Compound & Symmetry & Case & Theory & Remark & Result \\
\hline
TaN(001)/a-Al$_{2}$O$_{3}$/TaN(001) stack with 4.8 extra O atoms per nm² & - & added O atom (bonded to 4 Ta at 2.02 to 2.05 Å; 3.3 Å into the electrode from the electrode's outer plane) at interstitial O (3.3 Å into the electrode from the electrode's outer plane) in a stack & r²SCAN ΔSCF & atoms' shifts narrowly missed their lab check; one small model of the interface; the stack has a lower, rebuilt form; includes a wider rearrangement of the stack; the shift's zero is unsure by a few tenths of an eV; includes this model's interface dipole & O 1s XPS chemical shift from the mean binding energy 3–5.5 Å from the metal electrode in defect-free amorphous Al$_{2}$O$_{3}$ -0.79 eV \\
Mo(110) (clean surface) & - & O atom (bonded to H and C, and to Mo of the surface) of intact adsorbed CF3COOH, surface coverage 0.89 nm⁻² & RPBE ΔSCF on r²SCAN+rVV10 geometries & not checked against measurements & O 1s CLS with the bare substrate's work function added, vs. gaseous CF$_{3}$COOH (O site bonded to H and C) -3.42 eV \\
InGaZnO$_{4}$ (amorphous, low density, 5.53 g/cm³) & - & O atom (of those within 4 Å) whose 1s level changes most at an O vacancy (charge 0) & r²SCAN ΔSCF & not checked against measurements; a learned potential made the glass; some sites may ionize in a larger cell; some sites include a lasting rearrangement of the glass & mean shift in O 1s core-electron binding energy (ΔCEBE) across 31 sites, measured from the oxygen average in the defect-free film -0.10 eV; O 1s core-level binding energy shift relative to the O average in the defect-free film (minimum over 31 sites) -1.12 eV; E$_{b}$(O 1s, highest of 31 sites) − E$_{b}$(O 1s, defect-free film mean) 1.25 eV; O 1s XPS BE shift variability between sites (1 SD, n = 31) 0.56 eV; site-averaged oxygen 1s core-electron binding energy shift (ΔCEBE) for the 5 sites bonded to 2 gallium and 1 zinc atoms, relative to the oxygen mean in the defect-free film 0.14 eV; site-averaged oxygen 1s core-electron binding energy shift (ΔCEBE) for the 4 sites bonded to 2 indium and 1 gallium atoms, relative to the oxygen mean in the defect-free film -0.32 eV \\
amorphous oxide with a metal composition of In:Ga:Zn = 1:3:6 & - & O atom (neighbours Ga at 1.84 Å (which has 3 O), Ga at 1.87 Å (4 O), Zn at 1.97 Å (5 O); 2.88 Å from the defect) at an O vacancy holding two H (charge 0; as two H on metals; the missing O was bonded to 1 In, 1 Ga and 1 Zn; nearest metals Ga at 2.2 Å, Zn at 2.2 Å, In at 2.3 Å, Zn at 3.3 Å and Zn at 3.5 Å) & HSE06 ΔSCF on r²SCAN geometries & not checked against measurements; a learned potential made the glass & O 1s core-level binding energy shift relative to the O average in the defect-free film 0.27 eV \\
Al$_{2}$O$_{3}$ film on the As-terminated In$_{0.5}$Ga$_{0.5}$As(001) substrate & - & added O atom (bonded to 1 H at 0.97 Å, 1 Ga at 1.93 Å and 1 In at 2.45 Å; 2.9 Å into the In0.5Ga0.5As from the interface) at O on As's site with added H (charge +2; 3.0 Å into the In0.5Ga0.5As from the interface) in a stack & r²SCAN ΔSCF on HSE06 geometries & atoms' shifts narrowly missed their lab check; one small model of the interface; the alloy is an ordered stand-in; includes this model's interface dipole & O 1s XPS peak shift toward higher binding energy from the average position inside the amorphous Al$_{2}$O$_{3}$ before the defect is introduced -0.49 eV \\
a-Al$_{2}$O$_{3}$/a-InGaZnO$_{4}$ stack & - & O atom (bonded to 1 H at 0.99 Å, 2 Zn at 2.03 to 2.06 Å and 1 In at 2.23 Å; bonded to the added H; 3.0 Å into the amorphous InGaZnO4 from the interface) at interstitial H (charge +1; 2.2 Å into the amorphous InGaZnO4 from the interface) in a stack & HSE06 ΔSCF & atoms' shifts narrowly missed their lab check; one small model of the interface; includes a wider rearrangement of the stack & O 1s BE shift vs. the same atom without the defect 1.50 eV \\
amorphous In-Zn-O with In:Zn = 1:3 & - & random atom, no defects & HSE06 ΔSCF on r²SCAN geometries & not checked against measurements; a learned potential made the glass & site-averaged oxygen 1s core-electron binding energy shift (ΔCEBE) for the 11 sites bonded to 1 indium and 3 zinc atoms, relative to the oxygen mean in the defect-free film 0.01 eV; O 1s BE shift vs. the defect-free film's O mean (average of the 6 sites with 4 Zn as bonded neighbors) 0.21 eV; mean shift in Zn 2p core-electron binding energy (ΔCEBE) across 8 sites, measured from the zinc average in the defect-free film -0.05 eV; Zn 2p core-level binding energy shift relative to the Zn average in the defect-free film (minimum over 8 sites) -0.42 eV; E$_{b}$(Zn 2p, highest of 8 sites) − E$_{b}$(Zn 2p, defect-free film mean) 0.22 eV; Zn 2p XPS BE shift variability between sites (1 SD, n = 8) 0.23 eV \\
bare (111) slab of bixbyite-phase Y$_{2}$O$_{3}$ & - & O atom (in C2H3O2; bonded to C, and to 2 Y of the surface) of reacted acetic acid (split into C2H3O2 (on Y) and H (on O)), surface coverage 0.52 nm⁻² & r²SCAN ΔSCF on r²SCAN+rVV10 geometries & not checked against measurements; other products may be lower & O 1s core-level shift with respect to C-bound O in gaseous AcOH -1.40 eV; O 1s CLS in the initial-state approximation, relative to O bonded to C in isolated AcOH molecules 0.35 eV; O 1s BE shift due to final-state effects, referenced to O bound to C in AcOH vapor -1.75 eV \\
silanol-terminated SiO$_{2}$ (α-cristobalite, (101) face) with 4.9 single ≡Si–OH sites per nm² & - & O atom (in Cl2H2MoO2; bonded to H and Mo; one of 2 alike) of the adsorbed product of the step O-MoCl3(OH)* + H2O → O-MoCl2(OH)2* + HCl (earlier: MoCl5 binds at O-H and loses Cl as HCl, then H2O replaces the grafted group's Cl with OH, releasing HCl), surface coverage 0.61 nm⁻² & PBEsol ΔSCF on r²SCAN+rVV10 geometries & not checked against measurements; the product may have lower forms & O 1s binding energy shift relative to O bonded to 2 H in gas-phase H$_{2}$O -2.19 eV \\
Ge(100)-p(2×2) (clean, buckled dimers) & - & O atom (bonded to 2 Ge of the surface) of reacted O2 (split into 2 × O (on Ge)), surface coverage 0.78 nm⁻² & PBEsol ΔSCF on r²SCAN+rVV10 geometries & not checked against measurements; other products may be lower & O 1s binding energy shift relative to O bonded to 2 H in gas-phase H$_{2}$O -5.24 eV \\
pristine CoSi$_{2}$(111) terminated by a complete Si–Co–Si triple layer & - & O atom (in OS; bonded to S, and to Si of the surface) of reacted SOCl2 (split into OS (on Co and Si) and 2 × Cl (on Co and Si)), surface coverage 0.91 nm⁻² & RPBE ΔSCF on r²SCAN+rVV10 geometries & not checked against measurements; other products may be lower & BE(O 1s) + Φ(adsorbate-free surface) − BE(O 1s, O bonded to S in SOCl$_{2}$ gas) -3.14 eV \\
bare RuAl(110) & - & O atom (bonded to 2 H, and to Ru of the surface) of intact adsorbed H2O, coverage 1.00 per nm² & r²SCAN ΔSCF on r²SCAN+rVV10 geometries & not checked against measurements & O 1s BE shift from O with 2 bonded H neighbors in H$_{2}$O vapor (WF of the adsorbate-free surface added) -1.58 eV; O 1s binding-energy shift excluding final-state relaxation, with the pre-adsorption surface work function added (reference: O bonded to 2 H in gas-phase H$_{2}$O) 2.15 eV; screening contribution to the O 1s binding energy shift with respect to O bound to 2 H in gaseous H$_{2}$O, with the work function of the adsorbate-free surface added -3.73 eV \\
amorphous oxide with a metal composition of In:Ga:Zn = 4:2:3 & - & O atom (neighbours Ga at 1.86 Å (which has 4 O), Ga at 1.87 Å (4 O), In at 2.18 Å (6 O)), defect-free, melt-quenched sample 3 & HSE06 ΔSCF on r²SCAN geometries & not checked against measurements; a learned potential made the glass & O 1s core-level binding energy shift relative to the O average in the defect-free film 0.27 eV \\
amorphous oxide with a metal composition of In:Ga:Zn = 1:4:1 & - & O atom (neighbours Ga at 1.95 Å (which has 5 O), Ga at 1.99 Å (5 O), Ga at 2.01 Å (5 O), Ga at 2.08 Å (6 O)), defect-free, melt-quenched sample 2 & LAK ΔSCF on r²SCAN geometries & not checked against measurements; a learned potential made the glass & O 1s core-level binding energy shift relative to the O average in the defect-free film 0.23 eV \\
a-SiO$_{2}$/a-InGaZnO$_{4}$ stack & - & O atom (bonded to 1 Si at 1.64 Å and 2 In at 2.15 to 2.23 Å; 3.2 Å from the defect's centre; 0.1 Å into the amorphous InGaZnO4 from the interface) at an O vacancy with added N (charge +3; spin moment 2 μB; 0.2 Å into the amorphous InGaZnO4 from the interface) in a stack & HSE06 ΔSCF & atoms' shifts narrowly missed their lab check; one small model of the interface; the mean of any spin-split line; includes a wider rearrangement of the stack; atoms move off their sites & O 1s BE shift vs. the same atom without the defect 1.57 eV \\
bare cubic TaN(100), distorted & - & O atom (in OH; bonded to H, and to Ta of the surface) of reacted H2O (split into OH (on Ta) and H (on N)), coverage 0.65 per nm² & RPBE ΔSCF on r²SCAN+rVV10 geometries & not checked against measurements; the thin slab distorts; the surface is metastable, as it has a lower form; the slab is probably too thin, so it may be 0.4 eV off; other products may be lower & O 1s BE shift from O with 2 bonded H neighbors in H$_{2}$O vapor (WF of the adsorbate-free surface added) -5.25 eV \\
bare, unpassivated (100) TiN & - & O atom (bonded to C, and to Ti of the surface) of intact adsorbed benzaldehyde, surface coverage 0.86 nm⁻² & PBEsol ΔSCF on r²SCAN+rVV10 geometries & not checked against measurements & core-level O 1s binding-energy shift (relative to O bonded to C in gaseous benzaldehyde, after adding the adsorbate-free surface's work function) -3.49 eV \\
beta-Ga$_{2}$O$_{3}$ & - & complex of interstitial O and a S-for-O substitution, charge 0, on the O site with 3 Ga at 1.84 to 1.94 Å, atom: O with 1 S at 1.55 Å and 2 Ga at 1.97 Å, part of the defect & PBEsol ΔSCF on r²SCAN geometries & such values missed their lab check & O 1s core-level shift with respect to the site-averaged pristine bulk value 0.65 eV \\
α-Al$_{2}$O$_{3}$ & R$\bar{3}$c & W interstitial defect, charge 0, atom: O with 4 Al at 1.85 to 2.21 Å and 1 W at 2.20 Å, 2.2 Å from the defect & r²SCAN ΔSCF & such values missed their lab check & O 1s core-electron binding energy shift (ΔCEBE) relative to the pristine lattice -0.37 eV; initial-state O 1s binding-energy shift with respect to the pristine crystal 0.10 eV; screening contribution to the O 1s binding-energy shift with respect to the pristine crystal -0.47 eV \\
a-ZrO$_{2}$/a-Al$_{2}$O$_{3}$ stack & - & O atom (bonded to 1 Al at 1.84 Å and 2 Zr at 2.06 to 2.10 Å; 1.7 Å from the defect's centre; 1.3 Å into the amorphous ZrO2 from the interface) at an O vacancy (charge +2; 1.7 Å into the amorphous ZrO2 from the interface) in a stack & HSE06 ΔSCF & atoms' shifts narrowly missed their lab check; one small model of the interface; includes a wider rearrangement of the stack & O 1s XPS peak shift toward higher binding energy from the average position inside the amorphous ZrO$_{2}$ before the defect is introduced 0.89 eV \\
m-HfO$_{2}$(001) on a-SiO$_{2}$ & - & O atom (bonded to 3 Hf at 2.02 to 2.18 Å; 2.5 Å from the defect's centre; 3.2 Å into the monoclinic HfO2 from the interface) at an O vacancy (charge 0; 1.8 Å into the monoclinic HfO2 from the interface) in a stack & PBEsol ΔSCF on HSE06 geometries & atoms' shifts narrowly missed their lab check; one small model of the interface & O 1s core-level shift relative to the mean binding energy inside the defect-free monoclinic HfO$_{2}$ -0.09 eV; O 1s ΔBE, initial-state part (ref. mean line inside defect-free m-HfO$_{2}$) -0.06 eV; final-state binding-energy shift ΔE$_{final}$ of O 1s w.r.t. the interior average of pristine monoclinic-phase HfO$_{2}$ -0.03 eV \\
amorphous In-Ga-Zn oxide (In:Ga:Zn = 5:1:3) & - & O atom (neighbours In at 2.04 Å (which has 5 O), In at 2.04 Å (5 O), In at 2.13 Å (6 O); 2.35 Å from the defect) at an O vacancy (charge +2; the missing O was bonded to 3 In and 1 Zn; nearest metals In at 2.3 Å, In at 2.7 Å, Zn at 2.7 Å, In at 2.8 Å and In at 3.4 Å) & LAK ΔSCF on r²SCAN geometries & not checked against measurements; a learned potential made the glass; includes a lasting rearrangement of the glass; without the cell's charged background, about 0.2 eV higher per unit of positive charge & O 1s core-level binding energy shift relative to the O average in the defect-free film -0.48 eV \\
beta-Si$_{3}$N$_{4}$ & P6$_{3}$/m & complex of an O interstitial defect and an O-for-N substitution, charge -1, on the N site with 3 Si at 1.73 Å, atom: O with 2 Si at 1.64 Å, part of the defect & HSE06 ΔSCF on r²SCAN geometries & such values missed their lab check & ΔE$_{B}$(O 1s) relative to O_N (q = +1) -2.80 eV \\
TiN(001)/a-Al$_{2}$O$_{3}$/TiN(001) stack with 5.2 extra O atoms per nm² & - & O atom (bonded to 2 Al at 1.83 to 1.89 Å and 1 La at 2.39 Å; bonded to the added La; 4.2 Å into the amorphous Al2O3 from the electrode's outer plane) at La on Al's site (3.6 Å into the amorphous Al2O3 from the electrode's outer plane) in a stack & LAK ΔSCF on r²SCAN geometries & atoms' shifts narrowly missed their lab check; one small model of the interface; the stack has a lower, rebuilt form; includes a wider rearrangement of the stack; atoms move off their sites; the shift's zero is unsure by a few tenths of an eV & O 1s XPS chemical shift from the mean binding energy 3–5.5 Å from the metal electrode in defect-free amorphous Al$_{2}$O$_{3}$ -0.94 eV \\
a-Al$_{2}$O$_{3}$/a-SiO$_{2}$ stack & - & O atom (bonded to 4 Al at 1.75 to 2.28 Å; 2.1 Å from the defect's centre; 5.5 Å into the amorphous Al2O3 from the interface) at an O vacancy (charge +2; 4.4 Å into the amorphous Al2O3 from the interface) in a stack & PBEsol ΔSCF on HSE06 geometries & atoms' shifts narrowly missed their lab check; one small model of the interface; includes a wider rearrangement of the stack; not converged with the cell's size & O 1s XPS peak shift toward higher binding energy from the average position inside the amorphous Al$_{2}$O$_{3}$ before the defect is introduced 0.86 eV; initial-state contribution to the O 1s core-level shift relative to the mean line position inside defect-free amorphous Al$_{2}$O$_{3}$ 1.22 eV \\
amorphous oxide with a metal composition of In:Ga:Zn = 3:1:2 & - & O atom (of those within 4 Å) whose 1s level changes most at an O vacancy holding two H (charge 0) & HSE06 ΔSCF on r²SCAN geometries & not checked against measurements; a learned potential made the glass; some sites include a lasting rearrangement of the glass & mean shift in O 1s core-electron binding energy (ΔCEBE) across 5 sites, measured from the oxygen average in the defect-free film -0.33 eV; O 1s core-level binding energy shift relative to the O average in the defect-free film (minimum over 5 sites) -0.66 eV; E$_{b}$(O 1s, highest of 5 sites) − E$_{b}$(O 1s, defect-free film mean) 0.18 eV; O 1s XPS BE shift variability between sites (1 SD, n = 5) 0.34 eV \\
amorphous oxide with a metal composition of In:Ga:Zn = 10:1:1 & - & O atom (of a hydroxyl; neighbours In at 2.24 Å (which has 5 O), In at 2.29 Å (6 O), In at 2.34 Å (6 O); H at 0.974 Å; 0.97 Å from the defect) at interstitial H (charge +1; as a hydroxyl; nearest metals In at 2.6 Å, In at 2.7 Å, In at 2.8 Å, Ga at 3.0 Å and In at 3.2 Å) & HSE06 ΔSCF on r²SCAN geometries & a learned potential made the glass; without the cell's charged background, about 0.2 eV higher per unit of positive charge & O 1s core-level binding energy shift relative to the O average in the defect-free film 2.35 eV \\
Ir(111), with a quarter layer of O in fcc hollows (2×2) & - & O atom (in CO; bonded to C) of reacted Mo(CO)6 (split into C5MoO5 (on Ir and O) and CO (on Ir)), coverage 0.98 per nm² & RPBE ΔSCF on r²SCAN+rVV10 geometries & not checked against measurements; other products may be lower & O 1s XPS chemical shift (work function of the adsorbate-free surface added) from O bound to C in gas-phase molybdenum hexacarbonyl -3.84 eV \\
amorphous oxide with a metal composition of In:Ga:Zn = 4:1:1 & - & O atom (neighbours In at 2.14 Å (which has 5 O), In at 2.18 Å (5 O), In at 2.22 Å (4 O), In at 2.23 Å (5 O); 2.48 Å from the defect) at an O vacancy (charge 0; the missing O was bonded to 3 In; nearest metals In at 1.5 Å, In at 1.9 Å, In at 2.9 Å, In at 3.5 Å and In at 3.7 Å) & r²SCAN ΔSCF & not checked against measurements; a learned potential made the glass; the structure isn't a minimum in HSE06 & O 1s core-level binding energy shift relative to the O average in the defect-free film 0.09 eV \\
amorphous oxide with a metal composition of In:Ga:Zn = 2:3:1 & - & O atom (neighbours Ga at 1.87 Å (which has 4 O), Ga at 1.96 Å (4 O), In at 2.18 Å (5 O); 2.03 Å from the defect) at an O vacancy holding one H (charge +1; as H on metal; the missing O was bonded to 1 In, 2 Ga and 1 Zn; nearest metals Ga at 2.0 Å, Ga at 2.2 Å, Zn at 2.2 Å, In at 2.6 Å and Ga at 2.9 Å) & HSE06 ΔSCF on r²SCAN geometries & not checked against measurements; a learned potential made the glass; includes a lasting rearrangement of the glass; without the cell's charged background, about 0.2 eV higher per unit of positive charge & O 1s core-level binding energy shift relative to the O average in the defect-free film 0.72 eV \\
Co(0001) (clean surface) & - & O atom (bonded to 3 Co of the surface) of adsorbed atomic O, surface coverage 1.19 nm⁻² & RPBE ΔSCF on r²SCAN+rVV10 geometries & not checked against measurements & O 1s BE shift from O with 2 bonded H neighbors in H$_{2}$O vapor (WF of the adsorbate-free surface added) -5.59 eV \\
o-Hf$_{0.5}$Zr$_{0.5}$O$_{2}$(100) on a-SiO$_{2}$ & - & O atom (bonded to 1 H at 0.97 Å, 1 Hf at 2.08 Å and 1 Zr at 2.20 Å; bonded to the added H; 3.2 Å into the orthorhombic Hf0.5Zr0.5O2 from the interface) at interstitial H (charge +1; 2.2 Å into the orthorhombic Hf0.5Zr0.5O2 from the interface) in a stack & HSE06 ΔSCF & atoms' shifts narrowly missed their lab check; one small model of the interface; the alloy is an ordered stand-in & O 1s BE shift vs. the same atom without the defect 2.10 eV \\